{"formula": "Cs3TlTe4", "sg": "Immm", "xc": "r2SCAN+rVV10", "electron mass (along b) [m_e]": 0.13, "electron mass (along a) [m_e]": 2.0}
{"formula": "GaMo6Ge", "sg": "#200", "xc": "r²SCAN", "nearest neighbours (Mo–Mo) [Å]": 2.47, "nearest neighbours (Mo–Ga) [Å]": 2.76, "nearest neighbours (Mo–Ge) [Å]": 2.76}
{"formula": "Zn4LaCa3", "sg": "#123", "xc": "r²SCAN", "mean Bader charge (Ca) [e]": 1.29, "mean Bader charge (La) [e]": 1.11, "mean Bader charge (Zn) [e]": -1.25}
{"formula": "La8Rh2C", "sg": "C2/m", "xc": "r²SCAN", "resistivity times mean free path along worst axis [×10⁻¹⁶ Ω m²]": 47.8, "spin polarisation of current [%]": 37}
{"formula": "Na3Ag3CdBr8", "sg": "R-3m", "xc": "r2SCAN+rVV10", "field gradient Vzz (Cd) [×10²¹ V/m²]": 0.42, "field gradient's asymmetry (Cd)": 0.00}
{"formula": "CuLiCs2H4", "sg": "#70", "xc": "r²SCAN", "volume [Å³/atom]": 19.9}
{"formula": "CdLi2SiO4", "sg": "#62", "xc": "r²SCAN", "shear modulus [GPa]": 42.6, "Young's modulus [GPa]": 110, "Poisson ratio": 0.29, "density [g/cm³]": 4.11, "hydrostatic bulk modulus [GPa]": 82.5, "universal anisotropy index": 0.45}
{"formula": "Mg3Ca4", "sg": "#191", "xc": "r²SCAN", "mean Bader charge (Ca) [e]": 0.72, "mean Bader charge (Mg) [e]": -0.96}